First-principles data

monoclinic Mg₃O₆W (P2₁/c) | G0W0@r²SCAN | electrons' onset of fast impact ionisation by G0W0: 10.32 eV | calculated band gap by G0W0, as the ionisation rates use it: 5.43 eV | holes' onset of fast impact ionisation by G0W0: 16.8 eV | lifetime of electrons 15 eV above the conduction bottom by G0W0: 1.85 fs
CuAu-ordered Ga2SbAs (P-4m2) | HSE06, on the structure from r²SCAN+rVV10, of the electrons alone, at long wavelengths | birefringence in HSE06: 0.031 | refractive index in HSE06: 3.558